r²SCAN-L run on Pd₄CuNiIn₆ in I4/mmm, #139 (remark: doubtful: it includes the strain energy of another functional's geometry) finished: ΔEf = -0.33 eV atom⁻¹
HSE06 run on Zr₂TaGe₂ in P4/mbm, #127 finished: bulk modulus B = 162 GPa